Compound; Space group; Case; Method; Remark; Formation enthalpy [eV/atom]
trigonal PbMg₂SeTe₂; P3m1; -; r²SCAN; -; -0.86
cubic Pb₃SnS₄; Pm-3m; -; PET-MAD-S 1.6 (machine-learned potential); -; -0.63
tetragonal LaPt₂Zn₂; I4/mmm; -; N12; -; -0.75
rhombohedral K₄MgAsP; R3m; -; PBEsol; -; -0.36
orthorhombic Cd₂HgS₂Te; Imm2; -; r²SCAN; doubtful: it includes the strain energy of another functional's geometry; -0.56
orthorhombic Ba₆Zn₂HgIn₃; Immm; -; HSE06; -; -0.37
tetragonal PbSnSeTe; P4mm; -; r²SCAN; -; -0.44
rhombohedral MnCo; R-3m; -; WC; "not the ground state; doubtful: it includes the strain energy of another functional's geometry"; 0.06
trigonal SrAg₂S₂; P-3m1; -; r²SCAN; -; -1.06
trigonal ZrSnPt₃Se₁₀; P3m1; -; r²SCAN; doubtful: it includes the strain energy of another functional's geometry; -0.67
orthorhombic Ti₂VMoS₈; Pmm2; -; rMS-RPBEl; doubtful: it includes the strain energy of another functional's geometry; -0.89
GeBiTe3; P-31m; -; rev-vdW-DF2; -; -0.14
MnPt3Ni4; P4/mmm; -; PET-OMat-S (machine-learned potential); not the ground state; -0.09
rhombohedral Ru₃Ni₂Si₅; R-3m; -; PBEsol; -; -0.46
rhombohedral ScIn₂Se₄; R-3m; -; rev-vdW-DF2; -; -0.85
monoclinic Ti₆Sb₂O; C2/m; -; r²SCAN; -; -0.92
rhombohedral PbCd₆S₃Se₄; R3m; -; r²SCAN; -; -0.67
tetragonal Mn₂SiSe₄; I-42m; -; HSE06; doubtful: it includes the strain energy of another functional's geometry; -0.78
tetragonal SrCu₂O₄; I4₁/a; -; r²SCAN; -; -1.48
RbBaAs; P-62m; -; r²SCAN; -; -0.83
tetragonal Ir₄HgGa₃; P4/mmm; -; HSE06; doubtful: it includes the strain energy of another functional's geometry; -0.28
C10H34N4Li2O22P4; P-1; -; r2SCAN+D3(BJ); -; -1.00
monoclinic Y₂ScGaN₄; C2/m; -; PET-OMat-S+D3(BJ) (machine-learned potential); -; -1.45
hexagonal LuNi₃Si₂; P6/mmm; -; r²SCAN; -; -0.73
ScAgMo2O8; P-3m1; -; PBEsol; -; -2.09
orthorhombic Fe₄Co₃Ni; Pmmm; -; GAM; -; -0.09
orthorhombic La₄PtSeS₂; Imma; ordered, space group Imma, 46% unlike pairs; PBEsol; -; -1.85
orthorhombic C₂Cl₄N₃P; Cmcm; -; PET-OMat-S (machine-learned potential); doubtful: it includes the strain energy of another functional's geometry; -0.33
tetragonal BeAg₂PbSe₄; I-4; -; PBEsol; -; -0.25
rhombohedral HfAgF₆; R-3; -; PBEsol; doubtful: it relaxed to a cell whose proportions differ from the given one's by over 8%; -2.67
tetragonal NpNi₂Ge₂; I4/mmm; -; PBEsol; not the ground state; -0.31
NbWB2; Amm2; -; SCAN; doubtful: it includes the strain energy of another functional's geometry; -0.54